DFT results

beta-N₄Si₃ (P6₃/m, no. 176), Oᵢ center
functional: r2SCAN
remark: the host may rearrange around O_i(-2)
transition level (0/2−) above E_v: 1.78 eV

Mg2TeSe (P3m1), Se vacancy
functional: r2SCAN+rVV10 with HSE06 band edges
transition level (2+/0) above E_v: 1.39 eV
transition level (2+/0) below E_c: 1.27 eV

FeB2O4 (P-1), (001) surface, ending in O over B
functional: r2SCAN+U
change in distance of the outermost O atoms from the slab midplane on relaxation: -0.03 Å

bodieite (Bi₂O₁₀STe₂), self-trapped electron polaron
functional: r2SCAN
trapping energy E_trap: 1.02 eV
depth of the level below the bottom of the conduction band: 2.77 eV
distortion energy E_dist: 1.75 eV
hopping barrier: 0.46 eV

As₄BeGe₂Zn (I-4, no. 82), (110) surface plane, BeGeAs₂ termination above As and, on the other side, As termination above ZnGe
functional: r2SCAN
mean E_surf: 0.80 J/m^2
E_CBM − E_SS (lowest unoccupied surface state): 0.49 eV
average isotropic surface stress (positive = tensile): 0.7 N/m

GeₓSn₁₋ₓS (x = 0.5) (Pnma, no. 62), randomly substituted solid solution
functional: r2SCAN+rVV10
mean Ge–S NN distance: 2.44 Å
mean Sn–S NN distance: 2.64 Å

MgInCr4Se8 (F-43m), (100) surface, ending in 2 Se over 2 Cr
functional: r2SCAN
work function Φ: 5.6 eV

BiI₅Sr₄ (C2/m, no. 12), Bi_I center, site 2c at 0 0 0.5
functional: r2SCAN+rVV10 with HSE06 band edges
zero-phonon line (ZPL) for electron capture at q = 0: 1.38 eV
lattice relaxation energy for electron capture by the 0 charge state: 0.42 eV
mean phonon energy ħω for electron capture at q = 0: 12 meV
lower bound on the Huang–Rhys factor S for electron capture in charge state 0: 35.6
classical barrier for nonradiative electron capture in the 0 charge state: 0.55 eV
peak emission energy E_em for electron capture at charge 0 (if radiative): 0.96 eV